When the vapor-phase conversion of TiH2Br2 and BH3 into TiH3Br and BH2Br by exchange of ligands is calculated with collision-limit rate theory on CCSD(T)//ωB97X-D3(BJ) (remark: not checked against measurements; no saddle was found, and the real rate may be far lower; the pair may be trapped as a complex), the log10 of an upper bound on the rate constant in cm³ molecule⁻¹ s⁻¹ (100 °C, high-pressure limit) is -26.9, the log10 of an upper bound on the rate constant in cm³ molecule⁻¹ s⁻¹ (200 °C, high-pressure limit) is -23.0, the log10 of an upper bound on the rate constant in cm³ molecule⁻¹ s⁻¹ (300 °C, high-pressure limit) is -20.5 and the log10 of an upper bound on the rate constant in cm³ molecule⁻¹ s⁻¹ (400 °C, high-pressure limit) is -18.7.
We ran collision-limit rate theory on CCSD(T)//ωB97X-D3(BJ) on the gas-phase formation of Re(HCOO)Cl4 and HCl from ReCl5 and HCOOH by protonolysis (remark: the same calculation in ωB97M-V missed its lab check on rates; no saddle was found, and the real rate may be far lower; strong spin-orbit coupling is left out) and found that its log10 of an upper bound on the rate constant in cm³ molecule⁻¹ s⁻¹ (100 °C, high-pressure limit) is -9.6, its log10 of an upper bound on the rate constant in cm³ molecule⁻¹ s⁻¹ (200 °C, high-pressure limit) is -9.7, its log10 of an upper bound on the rate constant in cm³ molecule⁻¹ s⁻¹ (300 °C, high-pressure limit) is -9.8 and its log10 of an upper bound on the rate constant in cm³ molecule⁻¹ s⁻¹ (400 °C, high-pressure limit) is -9.8.
When the vapor-phase conversion of ScH2Cl and SiH4 into ScH3 and SiH3Cl by exchange of ligands is calculated with collision-limit rate theory on PW6B95-D3(BJ)//ωB97X-D3(BJ) (remark: not checked against measurements; no saddle was found, and the real rate may be far lower), the log10 of an upper bound on the rate constant in cm³ molecule⁻¹ s⁻¹ (100 °C, high-pressure limit) is -30.1, the log10 of an upper bound on the rate constant in cm³ molecule⁻¹ s⁻¹ (200 °C, high-pressure limit) is -25.6, the log10 of an upper bound on the rate constant in cm³ molecule⁻¹ s⁻¹ (300 °C, high-pressure limit) is -22.8 and the log10 of an upper bound on the rate constant in cm³ molecule⁻¹ s⁻¹ (400 °C, high-pressure limit) is -20.7.
When the vapor-phase conversion of ZrHF3 and BH3 into ZrH2F2 and BH2F by exchange of ligands is calculated with collision-limit rate theory on r2SCAN-D4//ωB97X-D3(BJ) (remark: not checked against measurements; no saddle was found, and the real rate may be far lower; the pair may be trapped as a complex), the log10 of an upper bound on the rate constant in cm³ molecule⁻¹ s⁻¹ (100 °C, high-pressure limit) is -20.8, the log10 of an upper bound on the rate constant in cm³ molecule⁻¹ s⁻¹ (200 °C, high-pressure limit) is -18.2, the log10 of an upper bound on the rate constant in cm³ molecule⁻¹ s⁻¹ (300 °C, high-pressure limit) is -16.5 and the log10 of an upper bound on the rate constant in cm³ molecule⁻¹ s⁻¹ (400 °C, high-pressure limit) is -15.3.